Calculated properties

| formula | space group | method | result |
|---|---|---|---|
| hexagonal YCo₃Ga₂ | P6/mmm, no. 191 | DFT (r2SCAN) | G 59 GPa; elastic modulus (E) 154 GPa |
| monoclinic CaAlF₅ (calcium pentafluoroaluminate) | P2₁/c, no. 14 | DFT (r2SCAN) | K0 69 GPa |
| cubic SmYCo₄ (111) surface | F4̄3m, no. 216 | DFT (r2SCAN) | r²SCAN adsorption energy of F -2.538 eV |
| cubic Mg₇Sc₁₆SbO₃₂ | P4̄3m, no. 215 | r2SCAN0 | net magnetic moment μ 0.0 μ_B/atom |